Calculations on Cs2Br2Cl3F (P3m1) with DFT-PBEsol (remark: doubtful) yield a m_h* (harmonic average over directions) of 6.510 mₑ.
Calculations on SrMgZnAuGa2 (C2/m) with DFT-PBEsol yield an average volume per atom of 20.7 Å^3/atom.
With RS-DDH+SOC, we obtain for a neutral Hg-on-S antisite (site 3 of 3) in HgZn3S3Se (R3m) (32-atom cell) a calculated largest eigenvalue gap in the neighborhood of the Fermi level of 1.491 eV and a calculated E_LUMO − E_HOMO of 0.498 eV.
With DFT-r2SCAN, we obtain for the C_Se defect in zinc-blende cadmium selenide (F-43m) (1-in-16 replacement) a net spin magnetisation per cell of 2 μ_B.
With DFT-HSE06, we obtain for Ti substituting for Zr (next to 3 C and 3 N) in Hf5Zr2C3N4 (Cm) (1 in 6) (remark: doubtful: it includes the strain energy of another functional's geometry) an energy of substitution of 0.46 eV.
With DFT-PBEsol, we obtain for the Fe_Ti defect (14-fold site) in HfTi4N (P-1) (1-in-24 replacement) a lattice constant a of 5.163 Å, a b-axis length of 5.581 Å, a unit-cell parameter c of 7.035 Å, an average distance from the dopant site to its 2 nearest neighbors of 1.933 Å and a relative variation of the volume per atom of -1.346 %.
Calculations on the (010) facet of vanadium monosulfide (VS) (Pnma) (slab thickness = 9.5 Å) with DFT-r2SCAN yield a specific surface energy of 1.16 J/m².
Calculations on Au substituting for Rh in CrFe4Rh (F-43m) (1 in 4) with DFT-HSE06 (remark: doubtful) yield a net spin magnetisation per cell of 65.2 μ_B.
With PBEsol+DMFT, we obtain for IrPdPtAgO6 (R3) a largest long-lived d-shell local moment in the paramagnetic state of 0.393 μ_B, a largest unscreened (instantaneous) d-shell local moment of 1.186 μ_B and a m*/m_band of 1.178.
With r2SCAN+SOC, we obtain for the N_i⁰ defect in Hf2TiGe2 (P4/mbm) (supercell size: 30 atoms, reference: pure elements) (remark: doubtful: it includes the strain energy of another functional's geometry) a defect formation energy of -3.16 eV.
With TM, we obtain for the (110) facet of NbMnRuIr (F-43m) (slab thickness = 8.7 Å) a net magnetic moment μ of 1.00 μB per atom.
With r2SCAN+D3(BJ), we obtain for FrSnBr3 (Pm-3m) a formation energy per atom of -1.51 eV/atom.
With BEEF-vdW, we obtain for the Au_Pt defect (site 1 of 2) in D022 VPt3 (I4/mmm) (1-in-24 replacement) (remark: doubtful: it includes the strain energy of another functional's geometry) an energy of substitution of 0.58 eV.
With BEEF-vdW, we obtain for As substituting for S (next to 3 Ba, 1 Ca and 2 Sr) in Ba2SrCaS4 (P2/m) (1 in 16) a net spin magnetisation per cell of 0.994 μ_B.
With DFT-r2SCAN, we obtain for the Sn_Zr defect (site 1 of 4) in HfZr4TiN6 (P3m1) (1-in-16 replacement) a lattice constant a of 3.206 Å, a unit-cell parameter c of 15.68 Å, an average distance from the dopant site to its 6 nearest neighbors of 2.246 Å and a relative variation of the volume per atom of 0.481 %.
Calculations on Y5Sc3As8 (R-3m) with DFT (LDA) yield a calculated E_LUMO − E_HOMO of 0.000 eV.
With r2SCAN+SOC, we obtain for PdW15 (R-3m) (closely spaced dopants) a DOS within ~0.4 eV of E_F of 0.470 states/eV per atom.
With r2SCAN+D3(BJ), we obtain for a two-dimensional crystal of BiSb3SeTe5 (Cm) (2 monolayers) a m_h* (harmonic average over directions) of 0.658 mₑ.
Calculations on CdZn2SeTe2 (I-4m2) with DFT-r2SCAN yield a lattice constant a of 4.314 Å and a unit-cell parameter c of 18.42 Å.
With PET-OMat-S (machine-learned potential), we obtain for PtCu5Ni (P1) an isotropic shear modulus μ (Hill approximation) of 55.44 GPa, a VRH Young's modulus of 149.5 GPa, a highest zone-center phonon frequency of the computed cell of 230.6 cm-1, a mixing energy relative to PtNi6 and PtCu6 in the R-3 structure of 5.321 meV/atom, a ν_H of 0.349 and a longitudinal acoustic velocity (polycrystalline average) of 4.644 km/s.
Calculations on Ru substituting for Mg (4-fold site) in Mg2SiO4 (Cmc21) (1 in 12) with DFT-r2SCAN yield an energy of substitution of 6.38 eV.
Calculations on ordered PdIn0.5Al0.5 (P4/mmm) with r2SCAN+SOC yield a DOS within ~0.2 eV of E_F of 0.315 states/eV per atom.
Calculations on the (110) surface of La2NiGa6 (Fm-3m) (9.4 Å film) with DFT-r2SCAN yield a workfunction of 3.92 eV.
Calculations on the Vac_Sr⁰ defect in Sr2Rh4PdSb3 (P-4m2) (30-atom supercell) with DFT-HSE06 yield a DOS within ~0.4 eV of E_F of 0.546 states/eV per atom.
With PET-MAD-S 1.6 (machine-learned potential), we obtain for Sc3AuIn2 (P4/mmm) a wavenumber of the lowest-lying optical phonon at the Brillouin zone centre (negative if imaginary) of 56.14 cm-1.
Calculations on the In_Sn defect in SnGeSi4 (P-3m1) (1-in-6 replacement) with DFT-PBEsol yield an energy of substitution of 0.20 eV.
Calculations on a neutral Rh interstitial in BaRhAl6 (P4/mmm) (32-atom cell) with WC yield a DOS within ~0.4 eV of E_F of 0.400 states/eV per atom.
With BLYP, we obtain for a neutral H interstitial in alpha-NbO2 (I41/a) (48-atom cell, O-rich) (remark: doubtful: it includes the strain energy of another functional's geometry) a defect formation energy of 1.19 eV.
With optB88-vdW, we obtain for Sn substituting for Sb (site 2 of 2) in SbS2 (C2/m) (1 in 12) (remark: doubtful: it includes the strain energy of another functional's geometry) an energy of substitution of 0.00 eV.
With TM, we obtain for the Vac_La⁰ defect in LaLuCu2O2Se2 (P4mm) (supercell size: 32 atoms, reference: pure elements) (remark: doubtful: it includes the strain energy of another functional's geometry) a defect formation energy of 8.67 eV.
With DFT-HSE06, we obtain for a neutral potassium-on-rubidium antisite (next to 4 Bi, 3 Na and 4 Rb) in Rb3KNa2Bi2 (P3m1, no. 156) (calculated in a cell of 32 atoms) a calculated largest eigenvalue gap in the neighborhood of the Fermi level of 0.384 eV and a calculated E_LUMO − E_HOMO of 0.384 eV.
Calculations on Au substituting for Pt (site 3 of 3) in Pt3SnSeS7 (Cm) (16.7% Au) with r2SCAN+D3(BJ) yield a lattice constant a of 22.51 Å, a b-axis length of 3.616 Å, a unit-cell parameter c of 6.204 Å, an average distance from the dopant site to its 6 nearest neighbors of 2.515 Å and a relative variation of the volume per atom of 0.782 %.